Calculated properties

Crystal, System, Theory, Remark, Mean initial-state ΔEB(O 1s) relative to the same atoms with no defect [eV]
"InGaZnO4 (amorphous, low density, 5.53 g/cm³)", "9 O atoms (those within 4 Å of the defect) at interstitial H (charge -1; as H on metal; nearest metals Zn at 1.6 Å, Zn at 1.7 Å, Zn at 2.5 Å, Zn at 2.9 Å and Zn at 3.1 Å)", r²SCAN, "not checked against measurements; a learned potential made the glass; usually not the lowest form at this charge; includes a lasting rearrangement of the glass; without the cell's charged background, about 0.2 eV higher per unit of positive charge", -0.14